Relaxed structures from a DFT study of an O vacancy near the interface of amorphous Al2O3 on SnO(001)

They can include metastable forms and reference structures, such as a clean host or a free molecule. Learned potentials proposed many of the starting structures, and made any amorphous part.

A periodic cell (Al50O122Sn48), relaxed in HSE06+D3(BJ):
220
Lattice="10.7281 0 0 0 10.7281 0 0 0 28.4067" pbc="T T T"
Sn 9.963 4.709 1.649
Sn 7.098 1.923 1.691
Sn 1.755 2.033 1.701
Sn 4.552 4.611 1.667
Sn 7.2 7.341 1.666
Sn 9.734 10.086 1.676
Sn 1.862 7.451 1.837
Sn 4.341 9.983 1.864
O 8.548 3.326 2.688
O 0.324 0.745 2.826
O 5.954 5.921 2.812
O 3.266 6.036 2.791
O 8.639 6.014 2.813
O 5.76 8.602 2.82
O 0.395 8.8 2.829
O 5.676 0.555 2.879
O 2.99 0.663 2.913
O 8.347 0.665 2.949
O 5.866 3.237 2.92
O 3.187 3.342 2.89
O 0.492 3.429 2.945
O 0.606 6.12 2.878
O 8.45 8.699 2.892
O 3.08 8.696 3.129
Sn 7.267 4.623 3.938
Sn 4.443 1.98 4.039
Sn 9.784 2.048 3.98
Sn 1.881 4.702 4.013
Sn 4.557 7.262 4.03
Sn 9.857 7.386 3.985
Sn 7.091 9.995 4.027
Sn 1.648 10.116 4.063
Sn 1.782 1.946 6.505
Sn 7.144 1.899 6.499
Sn 4.58 4.581 6.502
Sn 9.943 4.615 6.492
Sn 1.85 7.311 6.501
Sn 7.215 7.266 6.499
Sn 4.41 9.945 6.506
Sn 9.772 9.975 6.503
O 5.73 0.539 7.622
O 0.37 0.608 7.607
O 8.569 3.248 7.574
O 3.203 3.262 7.621
O 3.261 5.946 7.603
O 8.624 5.934 7.633
O 5.792 8.586 7.594
O 0.422 8.653 7.601
O 3.046 0.58 7.656
O 8.41 0.57 7.688
O 5.886 3.223 7.706
O 0.515 3.29 7.708
O 5.947 5.904 7.662
O 0.586 5.972 7.658
O 3.114 8.624 7.737
O 8.476 8.612 7.699
Sn 4.468 1.894 8.784
Sn 9.828 1.922 8.77
Sn 1.899 4.617 8.776
Sn 7.267 4.573 8.775
Sn 4.534 7.258 8.78
Sn 9.897 7.284 8.781
Sn 7.092 9.938 8.784
Sn 1.73 9.976 8.782
Sn 1.806 1.825 11.236
Sn 9.973 4.464 11.223
Sn 7.147 1.827 11.292
Sn 4.651 4.527 11.255
Sn 1.934 7.234 11.269
Sn 7.182 7.225 11.279
Sn 4.405 9.892 11.323
Sn 9.761 9.921 11.27
O 0.348 0.519 12.334
O 3.264 3.17 12.293
O 8.608 3.159 12.345
O 8.687 5.844 12.339
O 5.715 0.505 12.432
O 0.566 3.18 12.447
O 0.639 5.876 12.394
O 3.319 5.872 12.359
O 0.407 8.54 12.363
O 5.804 8.56 12.403
O 3.028 0.512 12.468
O 8.383 0.457 12.461
O 5.925 3.185 12.512
O 6.008 5.86 12.452
O 8.488 8.49 12.562
O 3.108 8.553 12.571
Sn 9.93 7.161 13.348
Sn 1.982 4.482 13.496
Sn 4.462 1.866 13.602
Sn 9.869 1.857 13.583
Sn 7.306 4.504 13.586
Sn 4.547 7.189 13.64
Sn 1.715 9.928 13.619
Sn 7.078 9.896 13.613
O 10.48 4.563 15.654
Al 10.397 6.523 15.899
O 1.501 6.262 16.083
O 3.068 8.804 16.442
Al 1.356 4.543 16.568
O 0.087 8.204 16.675
O 8.937 6.062 16.935
O 2.563 3.467 17.022
Al 1.863 7.725 16.974
Al 9.53 4.391 17.136
O 8.871 0.049 17.335
O 0.537 1.616 17.341
O 8.629 2.982 17.617
Al 3.85 9.785 17.609
O 5.801 4.037 17.703
Al 9.855 9.294 17.662
Al 2.163 2.001 17.828
O 3.363 0.7 17.908
Al 9.677 1.522 17.918
O 8.297 8.543 17.984
O 5.639 9.41 17.994
O 0.279 4.722 18.085
Al 7.321 10.219 18.21
Al 6.954 2.983 18.412
Al 8.348 6.853 18.398
O 4.355 6.695 18.513
O 6.701 1.239 18.726
O 1.712 7.117 18.671
O 6.746 6.639 18.923
Al 5.726 5.148 19.043
Al 5.526 7.907 18.991
O 3.043 9.323 19.127
O 10.69 9.434 19.229
Al 0.486 5.932 19.396
O 9.57 1.236 19.635
O 9.445 6.203 19.606
O 2.192 1.954 19.69
Al 3.222 6.172 19.716
Al 2.999 0.285 19.835
O 7.067 4.091 19.831
Al 1.567 8.585 19.95
O 7.661 10.119 19.991
O 1.878 5.027 20.21
O 4.55 5.154 20.447
Al 6.411 0.783 20.492
Al 9.521 10.086 20.473
O 4.546 0.602 20.661
O 5.667 8.401 20.715
Al 2.075 3.317 20.817
O 0.53 7.288 20.798
Al 9.962 2.025 21.107
O 2.975 7.364 21.051
O 1.869 10.007 21.098
O 8.919 8.476 21.325
O 6.231 2.303 21.436
Al 9.392 6.692 21.38
Al 7.209 9.017 21.546
O 0.548 3.07 21.595
Al 7.225 3.892 21.596
O 3.538 3.182 21.811
O 8.826 3.157 21.841
O 10.036 0.403 21.858
O 7.848 5.807 21.916
Al 4.442 7.927 21.918
Al 4.607 1.815 21.968
Al 1.466 6.436 22.095
O 6.837 10.689 22.123
Al 4.318 4.85 22.238
O 10.56 5.596 22.357
O 4.966 6.497 22.737
Al 2.071 9.486 22.753
Al 10.085 3.915 22.926
O 2.608 5.296 22.923
O 5.985 4.324 23.022
O 3.834 9.223 22.956
Al 6.704 6.35 23.148
O 6.881 8.236 23.095
O 1.48 7.851 23.246
O 4.384 1.095 23.55
Al 7.336 0.617 23.648
Al 10.463 0.576 23.575
O 1.323 10.609 23.847
O 10.475 2.304 23.92
O 7.269 2.278 24.145
O 8.902 10.696 24.143
O 9.099 4.409 24.347
Al 4.651 9.979 24.337
Al 5.831 3.338 24.695
O 3.971 3.668 24.664
Al 2.636 4.825 24.651
O 7.123 6.634 24.847
O 6.38 10.373 24.824
Al 6.911 8.444 24.895
Al 1.446 7.447 24.951
Al 3.707 1.82 25.086
O 1.051 4.299 25.22
O 5.113 8.403 25.248
Al 8.35 3.011 25.42
O 2.88 6.434 25.439
O 10.669 6.72 25.465
Al 0.457 2.542 25.563
O 3.562 10.619 25.58
O 2.062 1.833 25.688
Al 10.073 5.029 25.701
Al 1.657 0.003 25.803
O 1.44 8.913 25.821
O 5.262 2.016 25.899
O 6.948 4.037 25.907
Al 9.032 10.601 25.927
O 10.649 0.578 25.96
O 8.458 8.848 26.031
Al 7.054 5.723 26.347
Al 4.316 7.219 26.309
O 9.816 3.308 26.443
Al 6.189 0.666 26.545
O 7.919 1.117 26.482
Al 9.604 7.557 26.672
O 8.767 5.98 26.855
O 5.549 6.248 27.012
O 3.462 8.287 27.44
Al 3.943 10.061 27.355
Al 1.634 8.712 27.603
O 2.158 10.431 27.681
O 10.709 8.151 27.88

A periodic cell (Al100O245Sn96, charge +2), relaxed in HSE06+D3(BJ):
441
Lattice="10.7281 10.7281 0 -10.7281 10.7281 0 0 0 28.4067" pbc="T T T"
Sn -0.725 4.86 1.496
Sn -3.554 7.527 1.545
Sn 7.253 7.462 1.48
Sn 9.828 10.132 1.49
Sn 1.707 12.882 1.543
Sn 7.082 12.895 1.513
Sn -0.755 15.536 1.55
Sn 4.487 15.55 1.532
Sn 1.769 2.091 1.623
Sn 4.506 4.724 1.553
Sn -0.996 10.186 1.568
Sn -3.642 12.811 1.58
Sn 4.383 10.152 1.655
Sn 1.81 7.468 1.757
Sn -6.414 10.108 1.833
Sn 1.876 18.248 1.835
O -2.223 3.465 2.408
O 5.686 11.531 2.479
O -2.093 6.145 2.642
O 5.941 6.14 2.631
O 5.772 8.86 2.558
O 3.048 11.463 2.647
O 8.295 11.571 2.565
O -2.189 14.198 2.62
O -2.102 16.893 2.645
O 0.297 0.793 2.721
O -4.789 6.09 2.678
O 3.225 6.15 2.726
O 0.417 8.846 2.745
O 8.472 8.848 2.734
O 0.36 11.544 2.721
O 5.868 14.135 2.678
O 3.161 14.165 2.722
O 0.402 19.594 2.749
O 3.154 3.435 2.79
O 0.452 3.489 2.811
O 0.577 6.163 2.827
O -4.966 8.767 2.77
O -2.273 8.833 2.796
O 3.143 8.836 2.775
O -5.061 11.458 2.785
O -2.37 11.523 2.798
O -4.887 14.161 2.808
O 0.485 14.213 2.84
O 0.598 16.903 2.838
O 3.265 16.857 2.788
O -7.763 11.497 2.914
O -7.655 8.78 3.121
Sn -0.983 2.154 3.78
Sn -3.454 4.796 3.76
Sn 4.585 7.434 3.834
Sn 7.122 10.178 3.767
Sn 4.444 12.846 3.817
Sn -3.482 15.52 3.814
Sn -0.904 7.489 3.899
Sn -3.629 10.154 3.93
Sn 1.69 10.213 3.883
Sn -0.949 12.872 3.883
Sn -0.893 18.216 3.89
Sn 1.85 4.754 3.95
Sn -6.152 7.395 3.994
Sn -9.102 10.202 4.026
Sn -6.286 12.851 3.967
Sn 1.861 15.482 3.954
Sn 1.774 2.026 6.442
Sn -0.779 4.691 6.422
Sn 4.581 4.707 6.427
Sn -3.502 7.38 6.426
Sn 1.864 7.386 6.425
Sn 7.224 7.395 6.425
Sn -6.313 10.06 6.442
Sn -0.937 10.056 6.423
Sn 4.42 10.063 6.423
Sn 9.769 10.055 6.434
Sn 1.787 12.746 6.431
Sn 7.136 12.749 6.419
Sn -3.582 12.752 6.419
Sn -0.781 15.426 6.421
Sn 4.588 15.417 6.435
Sn 1.858 18.111 6.44
O 0.362 0.669 7.537
O -2.161 3.345 7.502
O 3.2 3.361 7.512
O -2.093 6.032 7.531
O 3.27 6.048 7.544
O -4.922 8.715 7.514
O 0.443 8.712 7.508
O 5.802 8.725 7.51
O -4.991 11.403 7.537
O 0.382 11.396 7.531
O 5.732 11.403 7.537
O -2.158 14.08 7.509
O 3.206 14.074 7.516
O -2.099 16.77 7.524
O 3.274 16.759 7.544
O 0.427 19.442 7.514
O 0.51 3.352 7.641
O -4.77 6.029 7.579
O 0.598 6.031 7.569
O 5.957 6.045 7.574
O -7.605 8.714 7.647
O -2.231 8.714 7.62
O 3.13 8.719 7.627
O 8.485 8.716 7.644
O -7.686 11.404 7.591
O -2.307 11.396 7.566
O 3.052 11.395 7.582
O 8.403 11.398 7.58
O -4.847 14.094 7.616
O 0.518 14.075 7.618
O 5.884 14.083 7.637
O 0.594 16.757 7.583
Sn -0.91 1.999 8.703
Sn -3.454 4.687 8.706
Sn 1.904 4.696 8.709
Sn -6.18 7.367 8.711
Sn -0.816 7.363 8.703
Sn 4.546 7.38 8.708
Sn 1.744 10.05 8.708
Sn -8.997 10.052 8.713
Sn -3.619 10.056 8.702
Sn 7.095 10.06 8.715
Sn -6.259 12.744 8.707
Sn -0.896 12.728 8.694
Sn 4.469 12.731 8.716
Sn -3.459 15.425 8.698
Sn 1.905 15.413 8.707
Sn -0.826 18.093 8.712
Sn 1.81 1.882 11.202
Sn -0.736 4.518 11.201
Sn 1.945 7.29 11.25
Sn -3.571 12.643 11.249
Sn 1.812 12.608 11.204
Sn -0.737 15.247 11.199
Sn 4.66 15.35 11.218
Sn -6.068 15.352 11.214
Sn -3.511 7.32 11.256
Sn 7.215 7.322 11.256
Sn -6.305 9.986 11.282
Sn -0.951 9.956 11.256
Sn 4.423 9.988 11.287
Sn 9.775 9.956 11.257
Sn 7.155 12.643 11.255
Sn 1.944 18.018 11.25
O -7.458 13.976 12.224
O 3.269 13.975 12.228
O 0.362 0.548 12.311
O -2.112 3.224 12.323
O -2.02 5.911 12.3
O 3.335 5.947 12.346
O 0.362 11.275 12.313
O -2.112 13.951 12.32
O -2.021 16.638 12.299
O 3.335 16.675 12.348
O 0.574 3.214 12.423
O 0.655 5.906 12.376
O -4.701 5.97 12.414
O 0.432 8.565 12.358
O -4.896 8.671 12.356
O 5.832 8.671 12.36
O -2.337 11.247 12.397
O 8.39 11.247 12.4
O -7.688 11.319 12.436
O -5.002 11.343 12.388
O 3.039 11.318 12.442
O 5.726 11.343 12.397
O 0.572 13.943 12.421
O 0.653 16.634 12.374
O -4.702 16.697 12.413
O 0.432 19.293 12.358
O -7.593 8.633 12.511
O 3.134 8.633 12.514
O -4.798 14.023 12.457
O 5.929 14.024 12.466
O -2.21 8.55 12.575
O 8.517 8.55 12.575
Sn -0.776 7.196 13.351
Sn -0.778 17.924 13.351
Sn 2.001 4.529 13.471
Sn -3.415 15.316 13.547
Sn 1.998 15.256 13.471
Sn -0.853 1.904 13.553
Sn -3.415 4.59 13.55
Sn -6.154 7.282 13.6
Sn 4.573 7.281 13.601
Sn -8.988 9.988 13.59
Sn -3.639 9.99 13.582
Sn 1.74 9.987 13.592
Sn 7.09 9.989 13.585
Sn -0.854 12.633 13.551
Sn -6.257 12.69 13.556
Sn 4.469 12.69 13.564
O -0.222 4.526 15.685
O -0.238 15.259 15.683
Al -0.317 6.484 15.913
Al -0.329 17.218 15.915
O 1.516 6.229 16.12
O 1.505 16.958 16.115
O -7.678 8.796 16.491
O 3.068 8.785 16.502
Al 1.372 4.513 16.611
Al 1.361 15.239 16.603
O 0.095 8.161 16.714
O 0.085 18.895 16.711
O -1.778 6.018 16.95
Al 1.871 7.691 17.011
O -1.784 16.754 16.964
Al 1.859 18.423 17.003
O 2.581 3.452 17.095
O 2.565 14.163 17.069
Al -1.184 4.345 17.159
Al -1.192 15.084 17.163
O 0.536 1.614 17.39
O -1.849 10.743 17.368
O 8.882 10.741 17.395
O 0.557 12.286 17.385
O -2.096 2.938 17.643
Al -0.864 9.26 17.69
Al -6.895 9.766 17.663
Al 3.859 9.758 17.666
O -2.086 13.671 17.653
O -4.908 14.739 17.732
O 5.782 14.703 17.675
Al -0.874 19.979 17.703
Al -8.574 12.721 17.899
Al 2.18 12.689 17.87
Al -1.044 1.489 17.976
O -2.426 8.511 18.012
O 8.294 8.501 18.017
O -5.096 9.391 18.025
O -7.39 11.405 17.995
O 3.404 11.407 17.983
Al -1.036 12.212 17.95
O 0.285 4.688 18.125
O 5.644 9.368 18.053
O 0.282 15.407 18.121
Al -3.404 10.188 18.235
Al 7.327 10.172 18.252
Al -2.378 6.815 18.402
Al -3.766 13.673 18.44
Al 6.938 13.659 18.397
Al -2.381 17.537 18.43
O -6.381 6.674 18.502
O 4.362 6.653 18.566
O 1.734 7.079 18.718
O 1.71 17.796 18.704
O -4.032 11.931 18.758
O 6.692 11.917 18.764
O -3.99 6.601 18.905
Al -5.024 5.116 18.987
Al -5.202 7.875 18.993
Al 5.531 7.864 19.042
O -3.975 17.325 18.983
Al -5.001 15.834 19.082
O -7.697 9.285 19.183
O 3.054 9.303 19.19
O -0.024 9.402 19.262
O -0.043 20.112 19.276
Al 0.489 5.909 19.418
Al 0.475 16.615 19.431
O -1.276 6.189 19.623
O -1.289 16.882 19.644
O -1.119 1.199 19.699
O -1.152 11.917 19.669
O 2.192 12.641 19.737
Al 3.198 16.878 19.695
O -3.662 4.076 19.783
Al 3.224 6.139 19.767
O -8.576 12.662 19.773
Al -7.755 10.982 19.885
Al 3.02 10.991 19.907
O -3.669 14.76 19.876
Al 1.569 8.568 19.987
O -3.064 10.084 20.019
O 7.674 10.076 20.033
Al 1.55 19.271 19.992
O 1.853 5.003 20.304
O 1.871 15.724 20.269
O 4.528 15.834 20.397
O 4.542 5.103 20.487
Al 9.517 10.038 20.522
Al -1.203 10.056 20.493
Al -4.334 11.467 20.514
Al 6.417 11.461 20.535
O -5.06 8.36 20.727
O -6.199 11.288 20.702
O 0.538 7.269 20.834
O 5.664 8.361 20.769
O 4.53 11.312 20.813
Al 2.077 14.005 20.849
O 0.525 17.961 20.839
Al 2.069 3.283 20.92
O 2.996 7.329 21.121
Al -0.747 12.699 21.139
O 2.967 18.036 21.071
Al -0.742 1.968 21.184
O -8.885 9.961 21.152
O 1.9 9.954 21.174
O -1.807 8.444 21.349
Al -1.32 6.679 21.387
O 6.28 13.013 21.422
Al -1.33 17.363 21.422
O -1.807 19.15 21.375
Al -3.466 3.88 21.52
O -4.496 12.969 21.495
Al -3.519 8.966 21.557
Al 7.21 8.95 21.598
O 0.558 13.751 21.637
Al -3.487 14.556 21.634
O 0.582 2.982 21.797
O -1.867 3.169 21.825
O 3.547 13.889 21.844
O -2.875 5.758 21.899
Al -6.308 7.911 21.913
O -0.656 11.077 21.887
O 9.997 11.078 21.938
O -1.891 13.811 21.889
O -7.175 13.859 21.873
Al 4.469 7.888 21.993
Al -6.123 12.479 22.021
O -2.863 16.45 21.964
Al 1.492 6.386 22.098
O -3.932 10.616 22.142
O 6.808 10.623 22.148
Al 4.676 12.583 22.053
Al 1.478 17.091 22.122
Al 4.294 15.587 22.168
Al 4.333 4.801 22.271
O -0.168 5.584 22.384
O -0.155 16.263 22.403
O -5.756 6.468 22.689
O 4.969 6.44 22.797
Al -8.688 9.434 22.803
Al 2.104 9.404 22.812
Al -0.646 3.932 22.934
O 2.618 5.242 22.946
O -6.917 9.168 22.999
Al -0.627 14.58 22.959
O 5.957 15.012 22.954
O 2.649 15.961 22.994
Al -4.033 6.309 23.106
O 6.897 8.118 23.134
O -3.815 8.164 23.119
O 3.88 9.197 23.103
O -4.732 14.999 23.075
Al -4.012 16.981 23.198
O 1.509 7.771 23.297
O 1.474 18.512 23.278
Al -0.243 11.236 23.609
Al -3.387 11.272 23.64
O -6.374 11.744 23.598
Al -0.353 0.462 23.666
Al 7.232 11.186 23.725
O 4.751 12.318 23.835
O 1.364 10.538 23.898
O -9.456 10.554 23.902
O -0.209 12.962 23.959
O -0.539 2.198 24.096
O -1.824 10.61 24.124
O 7.28 12.897 24.095
O 8.826 10.571 24.225
O -3.461 12.922 24.175
O -1.688 4.387 24.342
Al -6.094 9.915 24.384
Al 5.786 13.896 24.367
O -1.6 15.045 24.396
Al 2.623 4.722 24.647
Al 4.695 9.641 24.617
Al -4.887 13.998 24.728
O -6.764 14.314 24.705
Al 2.704 15.48 24.733
O -3.687 6.466 24.83
O 6.364 10.124 24.801
O -4.353 10.323 24.842
Al -3.846 8.325 24.91
Al 6.963 8.341 24.945
O -3.587 17.257 24.909
Al 1.427 7.322 24.985
O 4.083 14.382 25.003
Al 1.429 18.089 24.977
O 1.003 4.19 25.105
Al -7.029 12.474 25.134
Al -2.165 2.811 25.193
O -5.619 8.32 25.275
O 1.109 14.943 25.28
O 2.842 6.296 25.518
O -0.094 6.623 25.511
O 5.152 8.167 25.45
Al 3.827 12.547 25.474
Al -2.343 13.634 25.454
O 2.873 17.106 25.472
O -0.068 17.358 25.515
Al 0.452 2.464 25.625
Al 0.509 13.21 25.593
Al -0.693 4.947 25.714
O -7.17 10.543 25.656
O 3.634 10.497 25.737
O -8.689 12.476 25.718
Al 1.612 10.624 25.801
O 2.096 12.435 25.774
Al -0.635 15.664 25.754
O 1.428 8.793 25.851
Al -1.697 10.489 25.9
Al -9.11 10.636 25.851
O -0.091 11.191 25.929
O -5.469 12.684 25.931
O -3.753 14.658 25.946
O 1.405 19.549 25.858
O -0.12 0.485 26.018
O -2.332 8.742 25.988
Al 8.958 10.545 26.006
O 6.891 14.406 26.011
O 8.446 8.774 26.131
Al -3.746 5.509 26.3
Al -6.418 7.123 26.329
Al -4.436 11.384 26.436
Al -3.672 16.336 26.405
O -0.894 3.288 26.466
Al 4.275 7.016 26.454
O -2.731 11.803 26.457
O 8.019 11.994 26.456
O -0.869 13.946 26.483
Al -1.254 7.435 26.656
O 5.037 12.451 26.748
Al -1.141 18.19 26.724
O -2.06 5.841 26.821
O -1.964 16.608 26.916
O -5.216 6.072 26.993
O 5.534 6.052 27.122
Al 6.643 12.885 27.081
Al -6.872 9.928 27.404
O -7.291 8.171 27.464
O 3.381 8.155 27.51
Al 3.655 9.919 27.469
Al 1.446 8.561 27.638
O -5.221 10.414 27.594
Al 1.6 19.319 27.642
O -8.631 10.325 27.712
O 1.953 10.297 27.728
O -0.218 8.08 27.872
O -0.049 18.766 27.945
